Computed values

According to r²SCAN+rVV10, C₅H₆F₆O₂ (P1, #1) has a ΔHf of -1.03 eV per atom.
At the r2SCAN level, BaRhZn2 (R-3m) shows a ΔHf of -0.38 eV per atom.
According to r2SCAN, La₃Pd₃Ag (C2/m, #12) has a ΔHf of -0.71 eV per atom.
At the r2SCAN level, YCu3Pt4O12 (Im-3) shows a ΔHf of -1.01 eV per atom.
At the r2SCAN level, Sc₄Ru₂PtSn (R3̄m, #166) shows a ΔHf of -0.79 eV per atom.
According to r2SCAN, Ca₂Pt (Fm3̄m, #225) has a ΔHf of -0.80 eV per atom.
According to r²SCAN+U, CaLa₃Ti₄O₁₂ (Pm, #6) has a ΔHf of -3.54 eV per atom.
At the r2SCAN level, Ca2IrZn3Ge4 (P-4m2) shows a ΔHf of -0.39 eV per atom.
At the r2SCAN level, La₃NiIn₅ (P6̄2m, #189) shows a ΔHf of -0.62 eV per atom.
According to r²SCAN+rVV10, La₄Bi₂N₂Se (C2/m, #12) has a ΔHf of -1.57 eV per atom.
According to r2SCAN, Sc₄NiAl₃ (P4/mmm, #123) has a ΔHf of -0.47 eV per atom.
According to r2SCAN, Y2Au6Zn (P-3m1) has a ΔHf of -0.64 eV per atom.